DFT results

According to hybrid DFT (HSE06), Y2BiGaO7 [P-1] has a calculated direct band gap of 3.53 eV.